Formula  Space group  Theory  Reflectivity at 450 nm [%]  Reflectivity at 550 nm [%]  Reflectivity at 633 nm [%]  Reflectivity at 650 nm [%]
CaIr$_{2}$Ti$_{2}$  I4/mmm  r2SCAN  43  43  44  46
BaCuGa$_{2}$Pd  P4/nmm  r2SCAN  55  63  71  72
GaPd$_{12}$Sn$_{3}$  P4/mmm  r2SCAN  63  66  67  67
La6Al2CO  Fm-3m  r2SCAN  51  50  61  62
Ag$_{3}$Au$_{4}$Pt$_{2}$  C2/m  r2SCAN  54  59  63  64
D023-Ga$_{3}$Zr  I4/mmm  r2SCAN  61  62  59  59
AuNiPdZn$_{3}$Zr$_{3}$  P$\bar{6}$  r2SCAN  54  57  61  61
Nb$_{5}$RhTa$_{4}$  P4/mmm  r2SCAN  49  60  67  68
LaMg$_{2}$PtSn  I4mm  r2SCAN  54  54  62  63
NiP$_{2}$Y  P4/nmm  r2SCAN  45  52  48  49
ZrPdPtAu  I-4m2  r2SCAN  56  50  55  56
In$_{2}$Mg$_{4}$Y  P4$_{2}$/mnm  r2SCAN  60  63  65  65
CuIr$_{3}$La$_{2}$Sn$_{4}$  P$\bar{4}$m2  r2SCAN  42  46  51  52
CuMg$_{3}$Pd$_{4}$  R$\bar{3}$m  r2SCAN  56  61  63  64
IrRhY$_{2}$  P4/mmm  r2SCAN  32  49  60  62
LaCoSn2Bi  P4/mmm  r²SCAN+rVV10  58  61  59  58